Computed values

Crystal	System	Theory	Remark	Result
gaseous Si(CH3)3(N(CH3)2)	-	PBE0-D3(BJ)	-	shortest C-H interatomic distance 1.090 angstrom; d_max(C-H) 1.10 angstrom; C-N internuclear distance 1.44 angstrom; Si-N internuclear distance 1.74 angstrom; shortest Si-C interatomic distance 1.870 angstrom; d_max(Si-C) 1.88 angstrom
gaseous NtBu⁺	doublet, rearranged, cation of: tert-butylnitrene	ωB97X-D3(BJ)	-	C-H distance (min.) 1.097 angstrom; shortest C-C distance 1.507 Å; C-N distance (min.) 1.247 angstrom
gaseous i-C3F7OCH3⁻	doublet, in loosely held pieces, anion of: heptafluoroisopropyl methyl ether	ωB97X-D3(BJ)	-	C-H distance (min.) 1.094 angstrom; C-O distance (min.) 1.258 angstrom; C-F distance (min.) 1.345 angstrom; shortest C-C distance 1.574 Å
gaseous CH3CH2CH2CH3	-	PBE0-D3(BJ)	-	shortest C-H interatomic distance 1.090 angstrom; d_max(C-H) 1.10 angstrom; C-C distance 1.52 Å
gaseous NC4H8⁺	singlet, rearranged, cation of: the neutral radical of the pyrrolidino ligand	ωB97X-D3(BJ)	-	C-H distance (min.) 1.096 angstrom; shortest C-C distance 1.485 Å; C-N distance (min.) 1.279 angstrom
gaseous CH3CH(CH3)CH(CH3)CH3	-	PBE0-D3(BJ)	-	shortest C-H interatomic distance 1.090 angstrom; d_max(C-H) 1.10 angstrom; shortest C-C distance 1.520 angstrom; longest carbon-carbon bond length 1.54 angstrom
gaseous CH2CHCHCCH2	-	PBE0-D3(BJ)	-	shortest C-H interatomic distance 1.080 angstrom; d_max(C-H) 1.09 angstrom; shortest C-C distance 1.300 angstrom; longest carbon-carbon bond length 1.45 angstrom
gaseous SiH3OCH(CH2N(CH3)2)(CH3)	-	PBE0-D3(BJ)	-	shortest C-H interatomic distance 1.090 angstrom; d_max(C-H) 1.10 angstrom; shortest C-C distance 1.510 angstrom; longest carbon-carbon bond length 1.52 angstrom; C-O internuclear distance 1.41 angstrom; C-N internuclear distance 1.45 angstrom
gaseous acnac⁺	singlet, rearranged, cation of: the neutral radical of the 4-methylamino-3-penten-2-onato ligand	ωB97X-D3(BJ)	-	C-H distance (min.) 1.088 angstrom; C-N distance (min.) 1.322 angstrom; shortest C-C distance 1.371 Å; C-O distance (min.) 1.351 angstrom
gaseous CHCCHCCCHCHO	-	PBE0-D3(BJ)	-	shortest C-H interatomic distance 1.060 angstrom; d_max(C-H) 1.11 angstrom; shortest C-C distance 1.200 angstrom; longest carbon-carbon bond length 1.47 angstrom; C-O internuclear distance 1.21 angstrom
gaseous nBuOH⁺	doublet, rearranged, cation of: 1-butanol	ωB97X-D3(BJ)	-	C-H distance (min.) 1.096 angstrom; shortest C-C distance 1.487 Å; C-O distance (min.) 1.518 angstrom; O-H distance (min.) 0.977 angstrom
gaseous AcOEt⁻	doublet, in loosely held pieces, anion of: ethyl acetate	ωB97X-D3(BJ)	the ion is at best metastable	C-H distance (min.) 1.097 angstrom; shortest C-C distance 1.491 Å; C-O distance (min.) 1.257 angstrom
gaseous CH3CCH	-	PBE0-D3(BJ)	-	shortest C-H interatomic distance 1.060 angstrom; d_max(C-H) 1.09 angstrom; shortest C-C distance 1.200 angstrom; longest carbon-carbon bond length 1.45 angstrom
gaseous pyrimidine⁺	doublet, rearranged, cation of: pyrimidine	ωB97X-D3(BJ)	-	C-H distance (min.) 1.082 angstrom; shortest C-C distance 1.375 Å; C-N distance (min.) 1.261 angstrom
gaseous nOctSH⁻	doublet, in loosely held pieces, anion of: 1-octanethiol	ωB97X-D3(BJ)	the ion is at best metastable	C-H distance (min.) 1.096 angstrom; shortest C-C distance 1.491 Å; S-H distance (min.) 1.345 angstrom
gaseous cyclo[CH2CH2CH2CHCH]	-	PBE0-D3(BJ)	-	shortest C-H interatomic distance 1.080 angstrom; d_max(C-H) 1.10 angstrom; shortest C-C distance 1.330 angstrom; longest carbon-carbon bond length 1.54 angstrom